{"compound": "gas-phase dissociation SiCl3(OMe)⁻ → SiCl2(OMe) + Cl⁻", "method": "ωB97M-V//ωB97X-D3(BJ)", "remark": "not checked against measurements", "dissociation energy at 0 K [eV]": 1.62}
{"compound": "amorphous HfO₂ with 6.7 OH groups/nm²", "system": "Cl atom (bonded to Mo) of intact adsorbed MoO2Cl2, coverage 0.84 per nm²", "method": "HSE06 ΔSCF on r²SCAN+rVV10 geometries", "remark": "its lab check passed, but had no case like this; one small patch, and a learned potential made the glass", "core-level Cl 2p3/2 binding energy (from the vacuum level of the adsorbate-free surface, calibrated to one measured line) [eV]": 203.70}
{"compound": "gaseous MoCl2Br3⁺", "system": "singlet, cation of: tribromodichloromolybdenum", "method": "r²SCAN-D4//ωB97X-D3(BJ)", "remark": "a ground state's spin is unsure", "electronic energy of the triplet relative to the singlet [eV]": 0.53}
{"compound": "third transition state in the aqueous cleavage of the Si-O bond of SiF3-OSiH3 (a cluster model of SiO2) by acid hydrolysis with H3O⁺", "system": "3 further explicit waters, etchant at 1 mol/L, associative path; at this point: H transfer", "method": "B3LYP-D4/C-PCM", "Si-O distance (bond to the leaving group) [Å]": 1.817, "magnitude of the imaginary frequency [cm-1]": 212}